Ir2Pt (space group I4/mmm, #139), substitutional Ni impurity at the Pt site (NiPt), site fraction 1/9; PBEsol+DMFT; largest lasting moment of a d shell in the paramagnet 0.315 μB; largest instantaneous moment of a d shell 1.057 μB
MnFe2Co (space group P-6m2, #187); PBEsol+DMFT; largest lasting moment of a d shell in the paramagnet 0.398 μB; largest instantaneous moment of a d shell 2.027 μB; mass enhancement of the quasiparticles 1.581
Co2FeSi (space group Pm-3m, #221); PBEsol+DMFT; largest lasting moment of a d shell in the paramagnet 2.583 μB; largest instantaneous moment of a d shell 2.789 μB
MgSnFeF6 (space group C2, #5); PBEsol+DMFT; largest lasting moment of a d shell in the paramagnet 3.917 μB; largest instantaneous moment of a d shell 3.927 μB
W2Fe3Si (space group P6_3/mmc, #194), (10-10)-oriented surface, d_slab = 8.1 Å; PBEsol+DMFT; largest lasting moment of a d shell in the paramagnet 1.759 μB; largest instantaneous moment of a d shell 2.297 μB; mass enhancement of the quasiparticles 2.384
TiCo2Se3 (space group P2_1/m, #11), ultrathin sheet, 1-layer; PBEsol+DMFT; largest lasting moment of a d shell in the paramagnet 1.225 μB; largest instantaneous moment of a d shell 1.739 μB; mass enhancement of the quasiparticles 3.156
Fe5Co2Pd2Ni (space group P4/mmm); PBEsol+DMFT; largest lasting moment of a d shell in the paramagnet 2.681 μB; largest instantaneous moment of a d shell 2.852 μB
La2Ir3NiP4 (space group P-4m2), neutral La vacancy, 40-atom cell; PBEsol+DMFT; largest lasting moment of a d shell in the paramagnet 0.096 μB; largest instantaneous moment of a d shell 1.014 μB
CoAg4Cu3 (space group P3m1, #156), substitutional Pd impurity at the Ag site (PdAg) (next to 9 Ag and 3 Cu), dopant: Pd, 25%; PBEsol+DMFT (remark: doubtful: the result may have an error that comes from the set-up or the analysis); largest lasting moment of a d shell in the paramagnet 1.697 μB; largest instantaneous moment of a d shell 1.898 μB
Sc4Cr2MnReC2Si4 (space group P1, #1); PBEsol+DMFT; largest lasting moment of a d shell in the paramagnet 0.652 μB; largest instantaneous moment of a d shell 2.008 μB; mass enhancement of the quasiparticles 1.329
Ti9Ge2Te16 (space group R3m), far pair; PBEsol+DMFT; largest lasting moment of a d shell in the paramagnet 0.103 μB; largest instantaneous moment of a d shell 1.560 μB
Ti6Zn5CoN2 (space group Imma), far pair; PBEsol+DMFT; largest lasting moment of a d shell in the paramagnet 0.221 μB; largest instantaneous moment of a d shell 1.638 μB